trigonal LiPdIrF6 in P-31c was studied in r2SCAN, where its 4d orbital population per Pd atom (occupied states) equals 8.4, its centroid of the occupied Pd 4d PDOS (E_VBM = 0) equals -2.28 eV, its 5d orbital population per Ir atom (occupied states) equals 6.9, its centroid of the occupied Ir 5d PDOS (E_VBM = 0) equals -1.98 eV, its 2p orbital population per F atom (occupied states) equals 5.6 and its centroid of the occupied F 2p PDOS (E_VBM = 0) equals -5.27 eV.
Within r2SCAN, tetragonal BiCu2AlS4 in I-42m is found to have a 6s orbital population per Bi atom (occupied states) of 2.0, a centroid of the occupied Bi 6s PDOS (E_VBM = 0) of -10.84 eV, a 6p orbital population per Bi atom (occupied states) of 2.2, a 3d orbital population per Cu atom (occupied states) of 9.8, a centroid of the occupied Cu 3d PDOS (E_VBM = 0) of -1.65 eV and a 3p orbital population per Al atom (occupied states) of 1.6.
Within r2SCAN, Ba3RhIn in C2/m is found to have a 5p orbital population per In atom (occupied states) of 2.9 and an occupied In 5p band centre relative to EF of -1.10 eV.
tetragonal EuAcMg2 in P4/mmm was studied in r2SCAN, where its 5f orbital population per Ac atom (occupied states) equals 0.3 and its occupied Ac 5f band centre relative to EF equals -0.98 eV.
monoclinic SrPb3Sn2Se6 in C2/m was studied in r2SCAN+rVV10, where its 6s orbital population per Pb atom (occupied states) equals 1.9, its centroid of the occupied Pb 6s PDOS (E_VBM = 0) equals -7.79 eV, its 6p orbital population per Pb atom (occupied states) equals 1.6, its 5s orbital population per Sn atom (occupied states) equals 1.9, its centroid of the occupied Sn 5s PDOS (E_VBM = 0) equals -5.88 eV and its 5p orbital population per Sn atom (occupied states) equals 1.7.
Within r2SCAN+U+rVV10, orthorhombic Rb3Mn2Br4Cl3 in Immm is found to have a 4p orbital population per Rb atom (occupied states) of 6.0, a centroid of the occupied Rb 4p PDOS (E_VBM = 0) of -9.26 eV, a 3d orbital population per Mn atom (occupied states) of 5.2, a centroid of the occupied Mn 3d PDOS (E_VBM = 0) of -2.76 eV, a 4p orbital population per Br atom (occupied states) of 5.7 and a centroid of the occupied Br 4p PDOS (E_VBM = 0) of -1.34 eV.
YPd5As in P4/mmm was studied in r2SCAN, where its 4p orbital population per As atom (occupied states) equals 3.5 and its occupied As 4p band centre relative to EF equals -4.99 eV.
Within r2SCAN+U, NaCo3(HAsO4)2(AsO4) in C2/c is found to have a 3d orbital population per Co atom (occupied states) of 7.2, a centroid of the occupied Co 3d PDOS (E_VBM = 0) of -2.41 eV, a 1s orbital population per H atom (occupied states) of 0.4, a centroid of the occupied H 1s PDOS (E_VBM = 0) of -7.91 eV, a 4s orbital population per As atom (occupied states) of 0.5 and a centroid of the occupied As 4s PDOS (E_VBM = 0) of -9.58 eV.
Within r2SCAN, BaAg4In6 in P-6m2 is found to have a 5p orbital population per Ba atom (occupied states) of 6.0, an occupied Ba 5p band centre relative to EF of -14.19 eV, a 4d orbital population per Ag atom (occupied states) of 9.8, an occupied Ag 4d band centre relative to EF of -5.40 eV, a 5s orbital population per In atom (occupied states) of 1.3 and an occupied In 5s band centre relative to EF of -5.39 eV.
monoclinic Ba3Ag4In2 in C2/m was studied in r2SCAN, where its 5p orbital population per In atom (occupied states) equals 2.8 and its occupied In 5p band centre relative to EF equals -1.68 eV.
Within r2SCAN, monoclinic IrPd3Sn4 in Pm is found to have a 5d orbital population per Ir atom (occupied states) of 8.2, an occupied Ir 5d band centre relative to EF of -2.68 eV, a 4d orbital population per Pd atom (occupied states) of 9.3, an occupied Pd 4d band centre relative to EF of -3.54 eV, a 5s orbital population per Sn atom (occupied states) of 1.4 and an occupied Sn 5s band centre relative to EF of -7.66 eV.
tetragonal CdH2I2 in I4/mcm was studied in r2SCAN+rVV10, where its 4d orbital population per Cd atom (occupied states) equals 10, its centroid of the occupied Cd 4d PDOS (E_VBM = 0) equals -7.63 eV, its 1s orbital population per H atom (occupied states) equals 1.0, its centroid of the occupied H 1s PDOS (E_VBM = 0) equals -4.29 eV, its 5p orbital population per I atom (occupied states) equals 5.5 and its centroid of the occupied I 5p PDOS (E_VBM = 0) equals -1.22 eV.